DFT results

1. zinc-blende Si₀.₅Ge₀.₅, technetium-on-silicon substitution, an ordered alloy, in its lowest form at each charge: HSE06 (remark: a charge isn't stable at this strain; not checked against measurements) formation energy relative to the unstrained crystal at -2% biaxial strain in the (001) plane, most stable orientation, defect charge +1, Fermi energy at the valence band edge 137 meV, formation energy relative to the unstrained crystal at +2% biaxial strain in the (001) plane, most stable orientation, defect charge +1, Fermi energy at the valence band edge 93 meV, change in defect formation energy at -1% strain under uniaxial stress along [110] for charge state +1, most favorable orientation, Fermi level at the VBM 82 meV
2. glassy In₂O₃, In atom (bonded to 6 O at 2.05 to 2.43 Å), defect-free, quenched sample 7: HSE06 on r²SCAN geometries (remark: such values missed their lab check, which had only other elements; a learned potential made the glass) ¹¹⁵In nuclear quadrupole coupling constant (C_Q) -335 MHz
3. bare Mo(110), band of the torsion of CH3 bonded to three Mo (one mode per cell) at the reacting site after the step NMe2* → NMe* + CH3* (earlier: NMe2 is adsorbed alone), 1.1 nm² cell: r²SCAN+rVV10 (remark: such values missed their lab check in r2SCAN+rVV10; the product may have lower forms) harmonic wavenumber 466 cm^-1, harmonic wavenumber ν̃ of the deuterated analogue (D instead of H) 331 cm^-1
4. amorphous InZnO_x (In/Zn = 1/1), O atom (bonded to 3 In and 1 Zn; 3.86 Å from the defect) at an O vacancy with one H 2.3 Å away (charge -1; as H on metal; the missing O was bonded to 1 In and 3 Zn; the metals nearest to the vacant site are In at 1.9 Å, Zn at 2.0 Å, Zn at 2.2 Å, Zn at 2.2 Å and In at 3.0 Å): HSE06 on r²SCAN geometries (remark: such values missed their lab check; a learned potential made the glass; it may ionize in a larger cell; metals trap two of the electrons, and in HSE06 such forms are almost never as stable as charge +1) ¹⁷O quadrupole coupling C_Q (eQV_zz/h) -3.41 MHz